Calculated properties

r2SCAN run on Ti4CuC3 (space group P63/mmc), no spin finished: D_calc = 5.24 g/cm3, cohesive energy = 6.43 eV/atom, N(E_F) = 0.583 per eV per atom
r2SCAN run on KCa₂Ta₃O₁₀ (space group P2₁/c) finished: modulus of rigidity (G) = 48 GPa, Young's modulus E = 122 GPa
r2SCAN run on Ti₃VO₆ (space group R-3) finished: bulk modulus K = 220 GPa
PBEsol run on Al₄GeP₃ (space group P-4m2) finished: D_calc = 2.68 g/cm3, signed distance to the hull of all other phases (positive above) = 72 meV/atom, N(E_F) = 0.10 per eV per atom
r2SCAN run on BaLaPd2 (space group P4/mmm) finished: net magnetic moment μ = 0.00 μ_B/atom
r²SCAN+rVV10 run on CsLiMg₂Te₃ (space group P222₁) finished: net magnetic moment μ = 0.00 μ_B/atom
r2SCAN run on Hg₂Zn₃GeP₂Se₄ (space group P-4m2) finished: cell volume per atom = 23.7 Å^3/atom
r2SCAN run on MgRhGa₂(112) surface (space group Cmcm) finished: γ_surf = 1.16 J m⁻²